Calculated properties

At the DFT (PBEsol) level, a cluster of 6 Nb atoms on the bare TaC(100) surface (most favorable adsorption geometry found, cluster unreacted with the surface) (remark: the same calculation in r2SCAN+rVV10 missed its lab check; the program warned about an electronic state) shows a per-atom atomisation energy of the adsorbed cluster into gas-phase atoms, leaving the clean slab of 6.84 eV.
According to rev-vdW-DF2, AlI3 on Al-terminated θ-CuAl2(001) with 6.8 preadsorbed I atoms per nm² (slab cell with a surface area of 1.46 nm²) (remark: this method missed its lab check on clean surfaces; the surface itself rearranges) has an E_ads (negative if bound) of -0.52 eV.
At the r2SCAN ΔSCF level, N-site O paired with B-site Si in h-BN (at the measured lattice, charge -2, atom: O with 2 B at 1.35 to 1.52 Å, part of the defect) (remark: such values missed their lab check) shows an O 1s binding energy minus that of oxygen substituting for nitrogen in charge state +1 of -7.05 eV, an initial-state component of the O 1s XPS chemical shift, referenced to oxygen substituting for nitrogen in the +1 charge state of -6.73 eV and a final-state relaxation contribution to the O 1s BE shift (reference: O on the N sublattice at charge +1) of -0.32 eV.
At the DFT-LDA level, a parallel bilayer of GaSe in AbbA BccB stacking (at +4% biaxial strain, sites lettered from the bottom, anions in capitals) (remark: not checked against measurements) shows an E_VBM − E_vac (top side) of -5.484 eV and a CBM vs. vacuum (top surface) of -4.779 eV.
At the transition-state theory with Eckart tunneling on ωB97M-V//ωB97X-D3(BJ) level, the gas-phase reaction Ru(C2H5)Cp(CO)2 + Si(CH3)(OSiH3)3 → Ru(C2H5)(CH3)(CO)2 + Si(OSiH3)3(cyclo[CHCHCHCHCH]) (second reactant: a molecular model of a methyl; surface modeled: a low-k organosilicate) (remark: not checked against measurements; another of the model's groups binds in the highest saddle, which may lie too low; part of the path wasn't followed, so the barrier may be higher) shows a log10 k at 100 °C (high-pressure limit, k in cm³ molecule⁻¹ s⁻¹) of -53.7, a log10 k at 200 °C (high-pressure limit, k in cm³ molecule⁻¹ s⁻¹) of -46.0, a log10 k at 300 °C (high-pressure limit, k in cm³ molecule⁻¹ s⁻¹) of -41.0 and a log10 k at 400 °C (high-pressure limit, k in cm³ molecule⁻¹ s⁻¹) of -37.4.
According to ωB97M-V/SMD//B3LYP-D4, Si–Si bond cleavage in the SiGe cluster model SiF3-Si(SiH3)2GeH3 by OH⁻ in aqueous solution (associative attack at 1 molar etchant, with 3 more water molecules included explicitly) (remark: this method missed its lab check) has a Δ‡G at 25 °C (greatest increase from the reactants or any preceding local minimum) of 46.2 kJ/mol and a log10 of the Eyring rate constant per bond (s⁻¹) at 25 °C and 1 M etchant of 4.7.
At the DFT (r2SCAN) level, Na on Ca's site next to O on F's site in CaF2 [Fm-3m] (charge +2, atom: F with 1 O at 1.43 Å, 1 Na at 2.56 Å and 2 Ca at 2.62 to 2.66 Å, 1.4 Å from the defect) (remark: HSE06 may give another structure) shows a QTAIM atomic charge of F in the ground state of -0.19 e.
According to rev-vdW-DF2//r2SCAN+rVV10, SiH2(NEt2)2 adsorbed on a free monolayer of WSe2 (intact molecule, surface coverage 0.66 nm^-2) (remark: not checked against measurements) has an adsorption energy E_ads (negative = exothermic) of -0.61 eV.
According to hybrid DFT (HSE06), Al-site Sr in monoclinic YAl3N4 [Cm, No. 8] (ordered compound, not a random alloy, Wyckoff site 2a, 4 × N at d_avg = 1.96 Å) (remark: a lower state may be missing; the host's gap may be too narrow; not checked against measurements) has a (−1/0) charge transition level above the VBM of 0.48 eV and a (−1/0) charge transition level below the CBM of 3.25 eV.
According to ωB97M-V/SMD//B3LYP-D4, the aqueous cleavage of the Ge-O bond of GeF3-OSi(OH)3 (a cluster model of a silicate of Ge) by OH⁻ (3 further explicit waters, etchant at 1 mol/L, associative path) (remark: this method missed its lab check) has a reactant-complex free energy at 25 °C, referenced to the free reactants of -27.8 kJ/mol, a ΔG of the first intermediate (adduct) vs. separated reactants at 25 °C of -63.8 kJ/mol, a ΔG(IM2) relative to isolated reactants (adduct, T = 25 °C) of -138.0 kJ/mol, a Gibbs free energy of TS3 (Ge-O bond formation) relative to the separated reactants at 25 °C of -119.5 kJ/mol, a free energy of adduct intermediate IM3 with respect to the isolated reactants at 25 °C of -130.9 kJ/mol and a free energy ΔG of the fourth reaction intermediate referenced to infinitely separated reactants (adduct, 25 °C) of -98.4 kJ/mol.
At the HSE06-D3(BJ)//r2SCAN+rVV10 with a CCSD(T) cluster correction level, the reaction Si-H* + SiH3Me → Si-SiH2Me* + H2 (ligand exchange on a hydrogen-ended surface) on Si(100)-(2×1):H (one H per dimer atom) (A_cell = 1.18 nm²) (remark: not checked against measurements; a lower path may exist; a state may be no true minimum) shows a reverse activation energy relative to the adsorbed products of 2.72 eV.
At the DFT (r2SCAN) level, Ni migration by the interstitial mechanism in MgO [Fm-3m] (path: the lowest for long-range travel, charge +2) (remark: a rival form or path lies close; the supercell may bias an open shell's anisotropy; not checked against measurements) shows a lowest principal value of the migration dipole tensor, P_saddle − ⟨P_ground⟩ with the ground state averaged over its orientations (positive when it dilates the lattice) of -17.3 eV, an intermediate principal component of the activation elastic dipole, saddle point minus orientation-averaged ground state (positive if it expands the crystal) of 8.6 eV and a max. principal value of the migration dipole tensor, transition state minus orientational average of the ground state (> 0 for expansion) of 10.0 eV.
According to ωB97M-V/C-PCM//B3LYP-D4, the aqueous oxidation of the SiHF-Si back bond at an edge site of an H-capped Si10 cluster modelling silicon (100), by peracetic acid with HF (nonconcerted oxidation, 3 additional explicit H₂O, 1 M preformed etchant complex) (remark: this method missed its lab check; the change with temperature is unreliable) has a decadic logarithm of the Eyring–Polanyi rate per bond in s⁻¹ at 80 °C with the pre-formed etchant complex at 1 mol dm⁻³ of -1.2.
According to DFT (r2SCAN), a freestanding nanowire (growth direction [110], diameter 0.59 nm) of cubic TaN [Fm-3m, No. 225] (8 atoms/cell, cell formula Ta4N4) (remark: magnetic here, unlike the bulk, perhaps spuriously) has an average change in bond distances from the unrelaxed bulk cut to the optimized geometry of -3.0 % and a maximum internuclear distance across the wire of 4.8 angstrom.
At the DFT (r2SCAN) level, Si-site Mg paired with C-site O in 4H-SiC [P6_3mc, No. 186] (4H polytype, charge -1, Cs symmetry, local vibrational mode: the only one, in a phonon gap) shows a mode kinetic energy fraction on the defect O of 0.62, a higher of the kinetic energy distribution (KED) fractions for the 2 silicon atoms 1.75 Å from the defect's oxygen of 0.13, a kinetic energy fraction of the mode localized on the smaller contributor of the 2 Si neighbors at 1.75 Å from the defect O of 0.11 and a tilt of the defect O atom's oscillation direction away from the c-axis of 90 degrees.
At the DFT (r2SCAN) level, interstitial O atom in a symmetric Ru(0001)/amorphous HfO2/Ru(0001) structure (3.0 Å from the terminating plane of the electrode at interface 1, density per area 10.5×10¹³ cm⁻²) (remark: one site in one model; includes another atom's leaving its site; only one void was searched; not checked against measurements) shows a formation energy with the electron reservoir at the electrode Fermi level and O2 molecules as the atomic reservoir of -1.89 eV.
At the r2SCAN+rVV10 level, the etch step *RuO3 + *Cl → RuO3Cl(g) (the Ru is an adatom, and takes Cl from the terrace) on Ru(10-10) with 1.1 Cl per nm² on its terrace (0.92 nm² cell) (remark: not checked against measurements; r2SCAN+rVV10's magnetism here may be an artefact; the saddle may be that of another motion) shows an activation energy barrier of 0.53 eV.
According to r2SCAN+rVV10, a slab model of the tetragonal Hf0.5Zr0.5O2 (112) surface (P42/nmc, free-standing, 8 cation layers) (indexed with a = 3.6 Å, b = 3.6 Å, c = 5.2 Å, alternating Hf/Zr layers, coverage of 5 H2O per 37 Å² surface cell on each side) (remark: not checked against measurements; it may have no barrier to the lower form; some molecules are loosely bound and turn easily; sensitive to the arrangement of H; only metastable) has a layer-averaged cation Bader charge (cation layer 1, numbered from the side with the higher vacuum level) of 2.70 e, a layer-averaged cation Bader charge (cation layer 2, numbered from the side with the higher vacuum level) of 2.67 e, a layer-averaged cation Bader charge (cation layer 3, numbered from the side with the higher vacuum level) of 2.68 e, a layer-averaged cation Bader charge (cation layer 4, numbered from the side with the higher vacuum level) of 2.68 e, a layer-averaged cation Bader charge (cation layer 5, numbered from the side with the higher vacuum level) of 2.68 e and a layer-averaged cation Bader charge (cation layer 6, numbered from the side with the higher vacuum level) of 2.67 e.
According to DD-RSH-CAM, Se-site Si in triclinic ordered GeSe0.75S0.25 [P-1, No. 2] (chemically ordered alloy, 2i site, 3 Ge neighbors, mean bond length 2.57 Å) (remark: a further charge may be stable; a charge may not be stable) has a most positive thermodynamically stable charge state of 4 e.
According to r2SCAN+rVV10, GaN with dual cation substitution by Zn (16.7%) and Ti (16.7%) in the layered-hexagonal (h-BN-type) phase, layers held planar (on a wurtzite-phase (0001) template at -2% epitaxial strain, single quasirandom Ga32Zn8Ti8N48 supercell) has an ECN of Ga of 3.1, a mean bond distance of Ga to its bonded neighbours of 1.828 angstrom, an ECN of Zn of 3.0, a mean bond distance of Zn to its bonded neighbours of 1.882 angstrom, an ECN of Ti of 3.6 and a mean bond distance of Ti to its bonded neighbours of 1.881 angstrom.
At the r2SCAN+rVV10 level, the band of the antisymmetric N-H stretch of hydrogen-bonded NH2 bonded to Si (one mode per cell) at the reacting site after the step N-H* + Si(nPr)(OMe)3 → N-Si(nPr)(OMe)2* + MeOH on β-phase Si3N4 (0001) surface with areal densities of 6.0 NH2/nm² and 6.0 NH/nm² (1.5 nm² per periodic cell) (remark: such values missed their lab check in r2SCAN+rVV10; the product may have lower forms; rough for a hydrogen-bonded group) shows an anharmonic frequency (Morse estimate) of 3424 cm^-1.
According to DFT (r2SCAN), an O atom (bonded to 1 In and 2 Ga; 3.31 Å from the defect) at interstitial H (charge -1; as a hydroxyl; nearest metals Ga at 2.5 Å, In at 2.6 Å, In at 2.6 Å, Ga at 2.6 Å and In at 3.1 Å) in amorphous In-Ga-Zn oxide (In:Ga:Zn = 3:1:1) (remark: such values missed their lab check; a learned potential made the glass; metals trap two of the electrons, and in HSE06 such forms are almost never as stable as charge +1) has a ¹⁷O C_Q of 5.04 MHz and an asymmetry ηQ of the quadrupole coupling tensor of 0.77.
At the HSE06-D3(BJ)//r2SCAN+rVV10 level, the reaction PCl3(g) → PCl2* + Cl* (dissociative adsorption; the two halves go to facing atoms of two dimer rows) at whichever two nearby dimer atoms give the lowest path (bare Ge and bare Ge) on clean germanium (001) surface with a 2×1 reconstruction (in-plane supercell area 2.56 nm²) (remark: not checked against measurements) shows a binding energy before reaction (negative if bound) of -1.09 eV, a ΔE_rxn from the separated reactants to the product of -2.11 eV and an energy of the product at the best site found, relative to the separated reactants of -2.18 eV.
At the DFT (r2SCAN) level, Al-site Os in α-Al2O3 [R-3c, No. 167] (lowest-energy configuration for each charge state) (remark: not checked against measurements) shows a (0/+1) charge transition level above the VBM of 2.84 eV, a pressure derivative of the (+1/0) level position above the valence-band maximum of 1 meV/GPa and a pressure derivative of the (+1/0) level depth below the conduction-band minimum of 48 meV/GPa.